Calculated properties

Q: What does HSE06 give for Ag9Ga2Sn16 (space group I4mm) (middle pair)?
A: The DOS within ~0.4 eV of E_F is 0.348 states/eV per atom.

Task: estimate the r²SCAN result for HfZrZn2Ga4 (space group I4/mmm).
Answer: DOS within ~0.4 eV of E_F 0.243 states/eV per atom, modulus of rigidity (Hill average) 72.94 GPa, Hill-averaged Young's modulus 180.9 GPa, Poisson's ratio ν_H in the Hill approximation 0.240, longitudinal wave velocity of the polycrystalline aggregate 4.975 km/s and transverse sound velocity v_t of the polycrystalline aggregate 2.910 km/s

Q: What does optPBE-vdW give for WMo4Ge10 (space group Fmmm)?
A: The DOS within ~0.4 eV of E_F is 0.259 states/eV per atom.

Q: What does r2SCAN+SOC give for a neutral missing sulfur atom (v_S) (next to 6 Zr) in HfZrCS (space group P-6m2) (32-atom simulation cell)?
A: The DOS within ~0.4 eV of E_F is 0.254 states/eV per atom.

Task: estimate the EV93 result for SrAu4ZnIn (space group I-4m2).
Answer: DOS within ~0.4 eV of E_F 0.330 states/eV per atom

Task: estimate the HSE06 result for antimony incorporated on the indium sublattice (Sb_In) in fluorite-type AuIn2 (1-in-16 replacement).
Answer: DOS within ~0.4 eV of E_F 0.301 states/eV per atom

Q: What does HSE06 give for La2Ni3Pd2Au2 (space group Fmm2)?
A: The DOS within ~0.4 eV of E_F is 0.325 states/eV per atom.

Q: What does r²SCAN give for a neutral N interstitial in La5Ag2Sb (space group I4/mcm) (32-atom cell)?
A: The DOS within ~0.4 eV of E_F is 1.109 states/eV per atom.

Q: What does GGA-PBEsol give for a neutral missing indium atom (v_In) (12-fold site) in CaPdIn5 (space group P4/mmm) (28-atom simulation cell)?
A: The DOS within ~0.4 eV of E_F is 0.382 states/eV per atom.

Task: estimate the GAM result for Ru6Cu2IrCo6 (space group Cm) (remark: not the ground state).
Answer: DOS within ~0.4 eV of E_F 1.310 states/eV per atom, DOS spin polarization near E_F -18.31 % and maximum site-projected spin moment 1.844 μB

Task: estimate the r²SCAN result for oxygen incorporated on the carbon sublattice (O_C) in MgScZr2C (space group P4/mmm) (1-in-6 replacement).
Answer: DOS within ~0.4 eV of E_F 0.531 states/eV per atom

Q: What does GGA-PBEsol give for a neutral Ag interstitial in Au8AgIn2 (space group Immm) (33-atom cell)?
A: The DOS within ~0.4 eV of E_F is 0.311 states/eV per atom.

Q: What does r²SCAN give for Ti substituting for Mn in NbMnRu2 (space group P4/mmm) (1 in 8)?
A: The DOS within ~0.4 eV of E_F is 0.489 states/eV per atom, the DOS spin polarization near E_F is 49.68 %, the total spin moment m_s of the cell is 28.68 μB and the maximum site-projected spin moment is 3.783 μB.

Q: What does r2SCAN+SOC give for a neutral missing gallium atom (v_Ga) in Ba3In3Ga2 (space group P63/mmc) (32-atom simulation cell)?
A: The DOS within ~0.4 eV of E_F is 0.486 states/eV per atom.

Task: estimate the r2SCAN+rVV10 result for arsenic incorporated on the germanium sublattice (As_Ge) in Ti4Co7Ge6 (space group Im-3m) (1-in-12 replacement).
Answer: DOS within ~0.4 eV of E_F 0.778 states/eV per atom

Task: estimate the GFN1-xTB (tight binding) result for aluminum incorporated on the germanium sublattice (Al_Ge) (site 4 of 5) in Ge5Si2C (space group Pm) (5% Al substitution).
Answer: DOS within ~0.4 eV of E_F 0.308 states/eV per atom

Q: What does GGA-PBEsol give for tantalum incorporated on the cobalt sublattice (Ta_Co) in L21 MnCo2Si (1-in-16 replacement)?
A: The DOS within ~0.4 eV of E_F is 0.443 states/eV per atom, the total spin moment m_s of the cell is 36.01 μB and the maximum site-projected spin moment is 2.885 μB.

Q: What does r²SCAN give for a neutral Ni vacancy in Pt4Ni (space group I4/m) (30-atom cell)?
A: The DOS within ~0.4 eV of E_F is 1.126 states/eV per atom, the DOS spin polarization near E_F is -22.95 %, the total spin moment m_s of the cell is 12.59 μB and the maximum site-projected spin moment is 1.083 μB.

Q: What does optB86b-vdW give for ZrTiV2N4 (space group R-3m)?
A: The DOS within ~0.4 eV of E_F is 0.661 states/eV per atom.

Q: What does r²SCAN give for a neutral S interstitial in Sc3SiS2 (space group Immm) (30-atom cell)?
A: The DOS within ~0.4 eV of E_F is 0.337 states/eV per atom.

Task: estimate the HSE06 result for silicon incorporated on the carbon sublattice (Si_C) (site 2 of 2) in Ti8C3N4 (space group C2/m) (1-in-6 replacement).
Answer: DOS within ~0.4 eV of E_F 0.258 states/eV per atom

Task: estimate the r2SCAN+SOC result for Ca3ZnAl3Ge2 (space group P31m).
Answer: DOS within ~0.4 eV of E_F 0.289 states/eV per atom

Q: What does r2SCAN+rVV10 give for W substituting for Mo (next to 12 Al) in TiMo2Al8 (space group Cm) (1 in 10)?
A: The DOS within ~0.4 eV of E_F is 0.405 states/eV per atom.

Task: estimate the HSE06 result for Ba substituting for Sr in SrCaBi6 (space group P4/mmm) (1 in 4) (remark: doubtful).
Answer: DOS within ~0.4 eV of E_F 0.478 states/eV per atom

Q: What does r²SCAN give for Hf4NbMoC4N2 (space group C2)?
A: The DOS within ~0.4 eV of E_F is 0.329 states/eV per atom and the energy relative to the composition-weighted average of Hf4NbMoN6 and Hf4NbMoC6 in their Amm2 forms is -4.164 meV per atom.

Q: What does r2SCAN+SOC give for TiNb3C2N2 (space group R3m)?
A: The DOS within ~0.4 eV of E_F is 0.310 states/eV per atom.

Task: estimate the HSE12s result for neutral aluminum on the molybdenum site (Al_Mo) in TiMoAl6 (space group P4/mmm) (32-atom simulation cell).
Answer: DOS within ~0.4 eV of E_F 0.247 states/eV per atom

Task: estimate the LDA result for a neutral Nb-on-Si antisite in Nb5Fe4Si4 (space group I4/m) (26-atom cell).
Answer: DOS within ~0.4 eV of E_F 0.784 states/eV per atom

Task: estimate the r2SCAN+rVV10 result for Co4NiCu (space group P3m1).
Answer: DOS within ~0.4 eV of E_F 0.699 states/eV per atom, DOS spin polarization near E_F -61.52 % and maximum site-projected spin moment 1.883 μB

Task: estimate the HSEsol result for cobalt incorporated on the iridium sublattice (Co_Ir) in RuIr3 (space group Pm-3m) (1-in-24 replacement).
Answer: DOS within ~0.4 eV of E_F 0.653 states/eV per atom, DOS spin polarization near E_F -2.13 %, total spin moment m_s of the cell 2.785 μB and maximum site-projected spin moment 2.315 μB

Q: What does r²SCAN give for arsenic incorporated on the oxygen sublattice (As_O) (site 2 of 2) in Ag3Cd2BiO6 (space group C2/m) (1-in-18 replacement) (remark: doubtful: the average over energy may be far from the value at the Fermi level itself, and can even change the other way)?
A: The DOS within ~0.4 eV of E_F is 0.151 states/eV per atom.

Q: What does r²SCAN give for neutral titanium on the tantalum site (Ti_Ta) in Ti3TaC2 (space group P63/mmc) (48-atom simulation cell)?
A: The DOS within ~0.4 eV of E_F is 0.581 states/eV per atom.